First-principles data

crystal	space group	case	method	remark	result
θ-tantalum nitride	P-6m2	manganese at the tantalum position paired with a missing tantalum atom (MnTa–VTa), at the lowest point of the migration energy curve	r²SCAN	not checked against measurements	V_rel -5.1 Å³; site-projected magnetic moment at the solute, μ_solute 3.5 μB; ΔM_tot (defective minus pristine cell) 3.8 μB
Cu_Ir defect 3.5 Å beneath the Si-terminated (011) surface of IrSi	-	c > a > b cell setting	RPBE on rescaled rev-vdW-DF2 geometries	the same calculation in rev-vdW-DF2 missed its lab check on pure metals	Cu_Ir defect formation energy with chemical potentials from solid Cu and solid Ir 0.72 eV
Al0.75Sc0.25N in the flat-layer P6_3/mmc-type hexagonal structure (planarity imposed), 16.7% of cation sites occupied by Gd	-	no applied stress, one SQS realization with cell contents Al28Sc12Gd8N48	DFT-LDA	the same calculation in HSE06 missed its lab check; 4f levels left out	theoretical energy band gap (counting any defect levels) 1.1 eV
Mo(110) surface with a 1/2 ML (2×1) oxygen overlayer in threefold sites	-	surface Mo atom (bonded to 2 O and 10 Mo, and to I of the adsorbate; 1.1 Å below the adsorbate-free surface's top heavy atom) beside intact adsorbed EtI, coverage 0.89 × 10¹⁴ cm⁻²	r²SCAN on r²SCAN+rVV10 geometries	-	ground-state Bader charge of Mo 0.63 e; Mo Bader charge (core-hole state, incl. hole charge) 0.18 e
zinc selenide (ZnSe)	F-43m	twin lamella with a thickness of 3d (d = interplanar spacing) on (111), for the pair of interfaces, repeat distance 59 Å	TASK on r²SCAN geometries	not checked against measurements; a shift away from the gap comes only from the repetition	theoretical band gap reduction -0.005 eV; ΔE_VBM (E_VBM minus that of the perfect crystal) 0.004 eV; conduction-band-edge shift with respect to the defect-free crystal, ΔE_CBM 0.009 eV
baddeleyite-type hafnia	-	lanthanum at the hafnium position (LaHf), charge +1, spin 1, about C1 symmetry, nucleus: O with 3 Hf at 2.08 to 2.25 Å and 1 O at 2.29 Å, 2.29 Å from the atom with the most spin	PBEsol on HSE06 geometries	a lower, rearranged state exists	isotropic hyperfine parameter a for ¹⁷O -14.7 MHz; electron–nuclear dipolar coupling constant T for ¹⁷O (A∥ = A_iso + 2T) -27.3 MHz; oxygen-17 quadrupole coupling constant (QCC) -5.32 MHz; ∫(ρ↑ − ρ↓) dV over the atom's Voronoi cell 0.355 electrons
amorphous phase of Si3N4	-	reaction Si-N + HF → Si-F + H-N of one molecule with one Si-N bond, local geometry of one bond selected for a low transition state: length 1.66 Å, Si–N–Si angles involving it 113° and 121°, 4 N nearest neighbours at the attacked Si, 3 Si at the leaving N	r²SCAN+rVV10	this method missed its lab check on reaction energies; a learned potential made the glass; the attacked bond doesn't fully break	Gibbs free energy of reaction at 25 °C with each gas at 1 bar -1.19 eV; Gibbs free energy of reaction at 400 °C with each gas at 1 bar -0.60 eV; Gibbs free energy of reaction at 900 °C with each gas at 1 bar 0.18 eV
wurtzite GaN	P63mc	Al on Ga's site next to a vacancy of Ga, charge -2, spin 1/2, about C1 symmetry, nucleus: Al with 4 N at 1.80 to 1.92 Å, part of the defect, 3.88 Å from the atom with the most spin	PBEsol on HSE06 geometries	the isotropic part lacks core polarization	isotropic ²⁷Al HFCC -2.31 MHz; ²⁷Al anisotropic hyperfine constant b (A∥ = a + 2b) 0.22 MHz
amorphous Ga-Zn-O with Ga:Zn = 1:1	-	Zn atom (with a share of the trapped electrons; neighbours O at 1.95, 2.06 and 2.08 Å; nearest metal Zn at 2.41 Å; 2.5 Å from the defect) at interstitial H (charge -1; as a hydroxyl; nearest metals Ga at 2.5 Å, Ga at 2.5 Å, Zn at 2.5 Å, Zn at 2.6 Å and Zn at 2.8 Å)	LAK ΔSCF on r²SCAN geometries	not checked against measurements; a learned potential made the glass; metals trap two of the electrons, and in HSE06 such forms are almost never as stable as charge +1; without the cell's charged background, about 0.2 eV higher per unit of positive charge	Zn 2p core-level binding energy shift relative to the Zn average in the defect-free film -0.65 eV
monoclinic HfO2(001)/amorphous SiO2 stack	-	Hf atom (bonded to 8 O at 2.02 to 2.52 Å; 2.3 Å from the defect's centre; 1.1 Å into the monoclinic HfO2 from the interface) at an O vacancy (charge +2; 1.8 Å into the monoclinic HfO2 from the interface) in a stack	r²SCAN ΔSCF on HSE06 geometries	atoms' shifts narrowly missed their lab check; one small model of the interface; atoms move off their sites; the frozen core made Hf's shifts 21% too large in test molecules	Hf 4f core-level shift relative to the mean binding energy inside the defect-free monoclinic HfO2 1.52 eV
a-InGaZnO4 (cooling rate 3 K/ps)	-	O atom (bonded to 1 In, 1 Ga and 1 Zn; 3.97 Å from the defect) at an O vacancy holding one H (charge +1; as H on metal; the missing O was bonded to 2 In and 1 Zn; nearest metals Zn at 2.1 Å, In at 2.1 Å, In at 2.1 Å, Ga at 3.0 Å and Zn at 3.5 Å)	r²SCAN	such values missed their lab check; a learned potential made the glass	¹⁷O quadrupolar coupling constant C_Q 4.31 MHz; EFG tensor asymmetry 0.53
rutile TiO2 with 2 Er_Ti and 1 V_O per 16-f.u. cell	-	lowest-energy config. found, stress = 0, SG P1, ideal rutile axes, a ≤ b	PBEsol on r²SCAN+rVV10 geometries	not checked against measurements; the rutile cell can't hold a distortion that may lower it	mean Born dynamical charge of oxygen in the a direction -2.81 e; average Born effective charge of O along the b axis -2.80 e; mean cc component of the Born effective charge tensor of O -3.34 e
amorphous phase of In-Ga-Zn-O with 4:2:3 cation stoichiometry	-	In atom (bonded to 5 O at 2.06 to 2.30 Å), quenched sample no. 6, free of defects	r²SCAN	such values missed their lab check, which had only other elements; a learned potential made the glass	indium-115 quadrupolar coupling C_Q 416 MHz; EFG tensor asymmetry 0.28
alpha-aluminum oxide	R-3c	interstitial iron atom (Fe_i), charge -1, spin 1/2, about C1 symmetry, nucleus: O with 4 Al at 1.87 to 1.98 Å, 2.53 Å from the atom with the most spin	HSE	this charge is never the stable one	isotropic hyperfine parameter a for ¹⁷O -21.2 MHz; electron–nuclear dipolar coupling constant T for ¹⁷O (A∥ = A_iso + 2T) -2.84 MHz; oxygen-17 quadrupole coupling constant (QCC) 2.50 MHz; asymmetry parameter of the electric-field-gradient (EFG) tensor 0.57; ∫(ρ↑ − ρ↓) dV over the atom's Voronoi cell 0.020 electrons; s-orbital spin population in the atom's PAW sphere 0.002 electrons
reaction CH3CH* → CH3* + CH* on Al-terminated γ-TiAl(110)	-	-	rev-vdW-DF2	-	carbon–carbon distance in the transition structure (bond being broken) 2.14 Å; magnitude of the imaginary frequency at the transition state in the rigid-slab approximation 574 cm-1; net adsorbate charge at the transition state from Bader analysis -1.95 e; ΔE_ZPE‡ for the forward reaction -0.10 eV
the reaction Rh(CH2CHCHCH2)* + O* → Rh* + CH2CHCHCH2O* on Rh(211)	-	-	harmonic transition-state theory on r²SCAN+rVV10//rev-vdW-DF2	the same calculation in rev-vdW-DF2 missed its lab check on barriers; the saddle is only one stage's, and another may be higher; DFT didn't follow the whole path; the slab's lower magnetic state isn't used	log10 of the forward reaction rate per site in s⁻¹ at unit coverages and 200 °C -8.4; log10 of the forward reaction rate per site in s⁻¹ at unit coverages and 300 °C -4.7; log10 of the forward reaction rate per site in s⁻¹ at unit coverages and 400 °C -2.1; 300 °C reverse rate constant per site at unit coverages, log10(k/s⁻¹) 2.2
Au2Be	I4/mmm	-	r²SCAN	-	lattice parameter a 2.8958 Å; length of lattice vector c 10.2656 Å
amorphous In-Ga-Zn oxide (In:Ga:Zn = 2:1:1)	-	18 Zn atoms, defect-free, quenched sample 1	r²SCAN with semicore states	such values missed their lab check; a learned potential made the glass	mean abs(C_Q) of Zn-67 over all sites 21.5 MHz; average magnitude of C_Q(⁶⁷Zn) for the 13 Zn atoms bonded to 4 O 21.1 MHz; average magnitude of C_Q(⁶⁷Zn) for the 4 Zn atoms bonded to 5 O 13.2 MHz
gas-phase reaction AlMeCl2(NH3) → AlMeCl2 + NH3	-	-	a collision-limit estimate on ωB97M(2)//PBE0-D3(BJ)	not checked against measurements	log10 of the upper limit to the high-pressure-limit rate constant (s⁻¹) at 200 °C 2.7; log10 of the upper limit to the high-pressure-limit rate constant (s⁻¹) at 300 °C 5.2; log10 of the upper limit to the high-pressure-limit rate constant (s⁻¹) at 400 °C 6.9
SiO2 (amorphous, 4.1 surface OH per nm²)	-	surface O atom (bonded to Si, and to Zr of the adsorbate; accepting 2 H bonds from O; 0.4 Å below the adsorbate-free surface's top heavy atom; one of 2 alike) beside reacted Zr(NMe2)4 (turned into C8H26N4Zr (with H2 from the slab, on O)), coverage 0.69 × 10¹⁴ cm⁻²	r²SCAN on r²SCAN+rVV10 geometries	one small patch, and a learned potential made the glass; the surface is metastable, as it has a lower form; other products may be lower	ground-state Bader charge of O -1.53 e; O Bader charge (core-hole state, incl. hole charge) -0.88 e; difference between the highest and lowest initial-state O 1s shifts of like atoms 0.25 eV
hydrogen-containing amorphous carbon (36 at.% H, cell formula C96H54)	-	one NH3 molecule	transition-state theory on r²SCAN+rVV10	not checked against measurements; the glass is a bond-switching model; for the intact gas, which may also react with the glass; uncertain by an order of magnitude or more; a real film may be far more permeable	log10 permeability in mol/(m s Pa) at 200 °C (dilute-gas limit, median of 5 cells) -32.8; log10 permeability in mol/(m s Pa) at 400 °C (dilute-gas limit, median of 5 cells) -27.6
4H-silicon carbide	P6_3mc	iron at the carbon position (FeC), 4H phase, quasicubic C site, +2 charge state, spin moment 2 μB, Fe displaced from the lattice site, without scattering by free carriers, direction-averaged	PBEsol (partly with r²SCAN force constants) + T-matrix and Boltzmann transport	the same calculation in r2SCAN missed its lab check on dopants that give free carriers; the defect's scattering is probably a little low; leaves out scattering by the defect's spin or reorientation; may not be converged in the phonon mesh; from a small supercell, whose images affect the defect strongly; rough, as it relaxed to another structure than r2SCAN's; that move may be an artifact of one k-point; sensitive to a small gap between the defect's levels	defect density required to reduce the lattice thermal conductivity by 10% at room temperature 1.3e+18 per cm³; defect density required to reduce the lattice thermal conductivity by 50% at room temperature 2.1e+19 per cm³
Sn-doped polar orthorhombic HfO2 (Pca2₁) with Sn on 6.25% of cation sites	-	(111) film, -2% biaxial strain, one Hf30Sn2O64 SQS	r²SCAN+rVV10	not checked against measurements	mean static relative permittivity at constant strain 19.6; out-of-plane static relative permittivity of the film, strain-clamped 20.9; one third of the trace of the optical dielectric tensor 4.74; static dielectric constant along the long a axis at fixed strain 17.6; clamped static relative permittivity along b 20.8; static dielectric constant parallel to the polarization axis c at constant strain 20.6
reaction of H3O⁺(aq) with the SiO2 model cluster Si(OSiH3)3-OH that hydrolyzes the Si–O bond	-	associative attack at 1 molar etchant, with 3 more water molecules included explicitly	LC-ωPBE-D3(BJ)/SMD//B3LYP-D4	this method missed its lab check; probably too high, as the hydronium must stay beside the bond	ΔG‡ at 25 °C (maximum rise in G from the reactants or any prior minimum) 78.7 kJ mol⁻¹; log10(k_Eyring/s⁻¹) per bond at 25 °C with 1 mol/L etchant -1.0